Calculated properties

crystal & case & method & remark & result \\
\hline
amorphous Si4O5N2 & reaction Si-O + NH3 → Si-NH2 + H-O of one molecule with one Si-O bond, at one 1.67 Å bond picked for a low transition state and for a low product, with the attacked Si bonded to 3 O and 1 N, and the leaving O to 2 Si at an angle of 91° to the bond & r2SCAN on r2SCAN+rVV10 geometries & not checked against measurements; a learned potential made the glass; other bonds change too; the molecule is no longer intact at the start & energy of the molecule beside the bond before it reacts (relative to the free gas and the empty glass) -0.32 eV \\
SiH(SiH3)F-SiH3(aq) & prior to attack on the bond marked by the dash & ωB97M-V/SMD//B3LYP-D4 & - & Si-Si Wiberg bond order (bond to the leaving group) 0.97; intrinsic atomic orbital charge on the central Si 0.74 e; intrinsic atomic orbital charge on the leaving Si 0.37 e; HOMO energy -9.706 eV; LUMO energy (may be a diffuse state) 0.716 eV \\
Se_Mo in free-standing monolayer Janus 2H-MoSSe & - & r2SCAN+rVV10 & such values missed their lab check & transition level above valence band (+1/0) 0.10 eV; transition level below conduction band (+1/0) 1.56 eV; transition level relative to the vacuum level (+1/0) -5.78 eV; transition level above valence band (0/-1) 1.21 eV; transition level below conduction band (0/-1) 0.46 eV; transition level relative to the vacuum level (0/-1) -4.67 eV \\
clean Cu(100) & ordered monolayer of the thiol C18H38S (R-SH → RS* + ½ H2, R = octadecyl) & optB88-vdW on rev-vdW-DF2 geometries & not checked against measurements; without the metal adatoms that real thiolates bind; a small difference, which magnifies errors & reaction energy per added molecule (on going from 3.94 to 4.51 per nm², negative if favourable) -3.2 eV; reaction energy per added molecule (on going from 4.51 to 5.26 per nm², negative if favourable) -3.6 eV \\
Si(100)-2×1:Cl, with a single Cl on every dimer atom & reaction Ru(dmbd)(CO)3 → Ru(dmbd)(CO)2* + CO (Ru(dmbd)(CO)3 = tricarbonyl(2,3-dimethylbutadiene)ruthenium), 1.18 nm² periodic slab, gas held at 10 Pa & transition-state theory on optB88-vdW//r2SCAN+rVV10 & not checked against measurements & Arrhenius activation energy of desorption of the gaseous product (250 °C) 0.14 eV; log10 of the rate constant of desorption of the gaseous product in s⁻¹ (250 °C) 12.1 \\
amorphous InGaZnO4 of low density (5.53 g/cm³) & O atom (bonded to 2 In, 1 Ga and 1 Zn; to 1 In, 1 Ga and 1 Zn without the defect; 3.76 Å from the defect) at interstitial H (charge +1; as a hydroxyl; nearest metals Ga at 2.5 Å, In at 2.7 Å, In at 2.7 Å, In at 2.8 Å and Zn at 3.1 Å) & DFT-r2SCAN & not checked against measurements; a learned potential made the glass; without the cell's charged background, about 0.2 eV higher per unit of positive charge; with the core hole its sign may differ & initial-state O 1s binding-energy shift (relative to its element's mean in the defect-free film) 0.03 eV; initial-state O 1s binding-energy shift (relative to the same atom without the defect) -0.05 eV \\
rutile-structured TiO2 & (100) film at +2% biaxial strain, space group Pnn2, the ideal rutile cell's axes & r2SCAN+rVV10 & this method missed its lab check; functionals disagree on how polar it is; the cell is polar, so this may be a frozen ferroelectric's response; r2SCAN+rVV10 missed a lab check of how strain shifts anatase's soft mode; undoped rutile TiO2 comes out much too soft & soft-mode frequency along a 118 cm-1; soft-mode frequency along b 88 cm-1; soft-mode frequency along c 114 cm-1; soft-mode share of the ionic permittivity along a 0.99; soft-mode share of the ionic permittivity along b 0.99; soft-mode share of the ionic permittivity along c 1 \\
the asymmetric 30.0° tilt grain boundary about [0001], (1 -2 1 0)/(1 -1 0 0) in hcp Ru & - & DFT-r2SCAN & not checked against measurements & grain boundary energy 2.03 J/m² \\